Crystal, Symmetry, System, Theory, Remark, Result
monoclinic Ag₂SeS₃, Cc, -, PET-MAD-S 1.6 (machine-learned potential), -, isotropic shear modulus μ (Hill approximation) 11.55 GPa; E_VRH 30.80 GPa; highest phonon frequency at q = 0 for the cell used in the calculation 383.6 cm-1; Poisson's ratio (Voigt–Reuss–Hill average) 0.333; longitudinal sound speed in the polycrystalline material 3.125 km/s; vt (polycrystal) 1.564 km/s
cubic RuH, Fm3̄m, -, LDA (VWN), -, DOS near EF (about ±0.4 eV) 0.603 states/eV per atom
tetragonal Pt₈Ag, I4/mmm, -, EAM (force field), -, lowest optical phonon frequency at Γ (imaginary shown as negative) -32.65 cm-1
hexagonal SrLa₂Cu₆, P6/mmm, -, HSE06, doubtful: it includes the strain energy of another functional's geometry, formation energy from the elements -0.14 eV atom⁻¹
monoclinic BaZn₂AlGe, C2, -, PBEsol, -, volume 21.1 Å^3/atom
Fe6BGe2, P-62m, -, PBEsol, -, DOS near EF (about ±0.4 eV) 0.675 states/eV per atom; spin polarisation in the vicinity of the Fermi level -45.30 %; maximum spin magnetic moment on a single atom 2.264 μB
hexagonal Sc₃CoAl₃Sn₂, P6̄2m, -, LDA, doubtful: it includes the strain energy of another functional's geometry, formation energy from the elements -0.65 eV atom⁻¹
tetragonal HfZrTa₂Si₂, I4mm, "(100) surface plane, 7.6-Å-thick slab", PBEsol, -, surface energy σ 2.67 J/m2